GGA-PBEsol gives substitutional Al on the Ni sublattice at the NiAl(110)/N-terminated wurtzite AlN(000-1) coincidence interface (1 antisite/0.93 nm², 8:11 surface-cell match, twist angle 12.4°, strain in AlN of 3.7% and -2.7%) (remark: not checked against measurements; an idealized interface, with no sites tried inside the AlN) an E_seg at the most stable segregation site, relative to a substitutional site in bulk NiAl (negative if bound) of -2.20 eV.
RPBE predicts that Ta replacing Al at the coincidence interface of NiAl(110) with O-terminated α-quartz SiO2(0001) (1 solute per 1.74 nm², 15:8 surface unit cell match, twist angle 30°, SiO2 strain 2.9% and 0.8%) (remark: not checked against measurements; an idealized interface, with no sites tried inside the SiO2; the partner has distorted) has an E_seg at the most stable segregation site, relative to a substitutional site in bulk NiAl (negative if bound) of -0.82 eV.
r²SCAN predicts that Ta replacing Al at the coincidence interface between NiAl(110) and Ru(0001) (most open Al lattice site, one substitutional solute per 0.93 nm² of interface, 8:15 surface-cell coincidence, 30° rotation between lattices, Ru strain -0.2% / -2.2%) (remark: not checked against measurements; an idealized interface, with no sites tried inside the Ru) has a segregation energy relative to a substitutional site in bulk NiAl (negative = favorable segregation) of -0.54 eV.